rhombohedral Ca4RhAg3 (R-3m) by DFT (PBEsol) => energy of formation -0.29 eV per atom
VMoSi3C5 (P3m1), on the lattice of TaMoSi3C5 by DFT (PBEsol) => density of states within about 0.2 eV of the Fermi level 0.308 states/eV per atom
rhombohedral CoNi3GeSi3 (R3), +1.5% biaxial strain parallel to (0001) by DFT (r2SCAN) => strain normal to the (0001) plane -1.432 %
cubic Pb2AlBiO6 (Fm-3m) by hybrid DFT (HSE06) => calculated smallest direct gap 1.821 eV
tetragonal Ti2Co4ZnAl (P4/mmm) by DFT (PBEsol) => reflectance at 589 nm 55.86 %, refractive index at 589 nm 4.778, extinction coefficient at 589 nm 3.148, refractive index at 193 nm 1.300, extinction coefficient at 193 nm 1.977
trigonal ZrTi3Se6Te2 (P3m1) by DFT-LDA => density of states within about 0.4 eV of the Fermi level 0.419 states/eV per atom
Ca2CoAlO6 (C2/m) by HSEsol (remark: doubtful: the run may have ended in a false, metastable or unconverged electronic or spin state) => largest spin moment on one atom 1.706 μB
cubic barium disilicide (BaSi2) (P4332), +1.5% biaxial (001) strain at constant perpendicular cell length by DFT (PBEsol) => energy relative to the unstrained cell 4.230 meV/atom, mean in-plane stress, positive in tension 1.842 GPa
PtAg3 (Pm-3m), at 12 GPa by DFT (r2SCAN) (remark: doubtful: the k-mesh, or the interpolation on it, may be too coarse) => density of states within about 0.2 eV of the Fermi level 0.260 states/eV per atom, mean Fermi velocity 9.276 10⁵ m/s
rhombohedral Mg2CoZn3 (R-3m) by MACE-MPA-0 (machine-learned potential) => elastic constant C44 49.26 GPa, Poisson's ratio (Hill average) 0.253, longitudinal speed of sound in a polycrystal 5.033 km/s, transverse speed of sound in a polycrystal 2.893 km/s, elastic Debye temperature 384.1 K
cubic AlMo3 (Fm-3m) by DFT-LDA (remark: without LO-TO splitting) => top optical phonon 335 cm⁻¹
C5H3Cl2HgI2N (C2/c) by r2SCAN+D3(BJ)+SOC => mean electron mass 1.34 electron masses